| formula | system | functional | remark | result |
|---|---|---|---|---|
| aqueous cleavage of the Zn-O bond of Zn(OH)(H2O)2-OGa(OH)2(H2O) (a cluster model of an oxide of In, Ga, Zn or Sn, such as IGZO or ITO) by water | microsolvated by 3 additional waters, hydrolysis in pure water | ωB97M-V/SMD//B3LYP-D4 | this method missed its lab check; the metal has fewer neighbors than in many solids, so may react far more easily than its film; the metal may hold too few waters; ωB97M-V's barriers on metals are below measured ones; forms with a further bridge, which can be much lower, were left out | Gibbs free energy barrier at 25 °C (largest rise from the reactants or any preceding minimum) 29.4 kJ mol⁻¹; decadic logarithm of the Eyring–Polanyi rate per bond in s⁻¹ at 25 °C in neat water 7.6 |
| gaseous SiCl3Br | name: bromotrichlorosilane | PBE0-D3(BJ)//ωB97X-D3(BJ) | not checked against measurements | adiabatic electron affinity EA_ad 1.00 eV; anion VDE 2.91 eV |
| Cs + Ir system (two neutral atoms in free space) | lowest state found, referenced to the free atoms | scalar-relativistic ωB97M-V | not checked against measurements; lacks spin-orbit coupling, which matters here | interaction potential at an internuclear distance of 2 Å 0.918 eV; interaction potential at an internuclear distance of 2.2 Å -0.717 eV; interaction potential at an internuclear distance of 2.4 Å -1.509 eV |
| α-Al2O3 | Na interstitial, defect charge of +1 | r2SCAN | - | on-site IFC of Na (softest axis) 16.6 eV/Å²; on-site IFC of Na (intermediate axis) 16.6 eV/Å²; Na self-force constant along the stiffest principal axis 29.5 eV/Å² |
| reaction GeCl2(OH2)(g) + e⁻ → GeCl(OH2)⁻(g, weakly bound fragment complex) + Cl(g) | - | r2SCAN-D4//ωB97X-D3(BJ) | not checked against measurements | 0 K thermochemical limit for the reaction 2.86 eV |
| thermal ALD of NbSi2 on Si-terminated NbSi2(10-12) from NbH3Cp2, then SiHCl3, then H2 | doses: 10 Pa for 2 s then 100 Pa for 10 s then 100 Pa for 10 s, with 5 s purges | a mean-field microkinetic model on optB88-vdW//rev-vdW-DF2 (worse than guessing on published processes) | this model missed its lab check; the model has no sink for the precursor's carbon, so any that stays limits growth; saturation is unsure, as dense layers rebuild the surface; etching, with solid NbC favoured; that may be false, as this functional puts deposition too far uphill; the amount may depend on the film's assumed reach | net per-cycle Nb growth at 400 °C -2.6 atoms/nm²; net per-cycle Si growth at 400 °C -5.3 atoms/nm² |
| gas-phase dissociation YCl2(SMe)⁻ → YCl2 + SMe⁻ | - | ωB97M-V//ωB97X-D3(BJ) | not checked against measurements | D(0 K) 3.23 eV |
| amorphous In-Ga-Zn-O (In:Ga:Zn = 4:1:1) | In atom (with a share of the trapped electrons; neighbours O at 2.10, 2.22, 2.28 and 2.31 Å; nearest metal Ga at 2.90 Å; 1.8 Å from the defect) at an O vacancy (charge 0; the missing O was bonded to 3 In and 1 Ga; nearest metals Ga at 1.5 Å, In at 1.8 Å, In at 2.3 Å, In at 2.8 Å and In at 3.8 Å) | r2SCAN ΔSCF | not checked against measurements; a learned potential made the glass | ΔBE(In 3d) relative to the In mean in the defect-free film -0.05 eV |
| m-ZrO2 (P21/c) with Si on 6.25% of cation sites, arranged so the dopants fill neighbouring cation planes in turn, the planes normal to the polar phase's b axis | supercell of Zr30Si2O64, σ_ij = 0 for all components | r2SCAN | not checked against measurements; the monoclinic phase is strongly distorted | theoretical VBM–CBM gap (counting any defect levels) 4.34 eV |
| pristine Co(0001) | HfCl4 adsorbed on a full inhibitor layer of (dimethylamino)trimethylsilane (bound by SiMe3(NMe2) → SiC5H14N* + ½ H2; 2.0 per nm²), less one molecule per cell,, 1.47 nm² supercell | r2SCAN+rVV10 | not checked against measurements | non-dissociative adsorption energy (negative if bound) -2.53 eV |
| MoO2(CH3)Cl* dissociation into MoO2Cl* and CH3* on Mo(321) | - | r2SCAN+rVV10//rev-vdW-DF2 | the same calculation in rev-vdW-DF2 missed its lab check; the barrier may be too low, as DFT didn't follow the whole path | barrier height from the adsorbed reactant to the transition state 0.27 eV |
| bare W(110) surface | surface W atom (bonded to H and 10 W; level with the adsorbate-free surface's top heavy atom; one of 2 alike) beside reacted BuSH (split into C4H9S (on W) and H (on W)), adsorbed at an areal density of 0.88/nm² | r2SCAN+rVV10 | other products may be lower | W–H bond length 1.92 Å; minimum W–W bond length 2.68 Å; longest W–W bond 3.17 Å |